DFT results

| Compound | Case | Method | Remark | Result |
|---|---|---|---|---|
| N on O's site in amorphous In-Zn oxide (In:Zn = 2:1) | mean over sites | HSE | a learned potential made the glass; not checked against measurements, and a related check on crystals missed; a single hole may be bound too weakly | (+/0) charge transition level below the CBM 0.08 eV; (0/-) charge transition level below the CBM 0.36 eV; (+/0) charge transition level above the VBM 1.82 eV; (0/-) charge transition level above the VBM 1.53 eV |
| hydrogen interstitial (H_i) in amorphous Ga-Zn oxide with Ga:Zn = 1:1 | 162-atom supercell, sample 7 | r²SCAN | a learned potential made the glass; not checked against measurements; the RPA puts such levels lower in energy | depth of the (+1/-1) level below the conduction band edge with each charge state at its most stable site and only the hydride counted at -1 -0.49 eV; energy separation EC − ET for the +1/-1 transition between the lowest-energy sites of the two charge states -0.49 eV |